First-principles data

r2SCAN gives ordered Mg<sub>0.25</sub>Cd<sub>0.25</sub>Zn<sub>0.5</sub>O (space group I-42m, no. 121) a lattice thermal conductivity along a at 300 K by the Boltzmann equation in r2SCAN of 15.40 W/(m K), a lattice thermal conductivity along b at 300 K by the Boltzmann equation in r2SCAN of 15.40 W/(m K), a lattice thermal conductivity along c at 300 K by the Boltzmann equation in r2SCAN of 11.83 W/(m K), a free path beyond which half of the heat is carried at 300 K by the Boltzmann equation in r2SCAN of 114.3 nm, a mean lattice thermal conductivity with one isotope of each element at 300 K by the Boltzmann equation in r2SCAN of 14.87 W/(m K) and a share of the heat-carrying phonons' scattering that is by four-phonon collisions at 300 K by the Boltzmann equation in r2SCAN of 9.1 %.